| compound | space group | system | functional | remark | result |
|---|---|---|---|---|---|
| AlCuN₄Si₂ | Pc | (210) surface plane | r²SCAN | may be polar | surface energy 2.29 J/m2 |
| Te₃Ti₂ | Cm | - | PBEsol | - | bulk modulus 60 GPa |
| Ca₂O₈TeW | P2/c | - | r²SCAN | - | bulk modulus 97 GPa |
| Ba3Pt4Au11 | P-62m | - | r²SCAN | - | net magnetic moment 0.00 μB/atom |
| InMn₂O₆Ta | R3 | - | r2SCANh | - | net magnetic moment 0.00 μB/atom |
| GdI₆K₃ | C2 | - | r2SCAN+rVV10 | - | volume 46.6 Å³/atom |
| CuO₅V₂ | Pnma | - | r²SCAN | - | net magnetic moment 0.00 μB/atom |
| Ga₂Os₃Sb₅ | I4̄3m | - | r2SCAN+rVV10 | - | formation energy -0.06 eV/atom |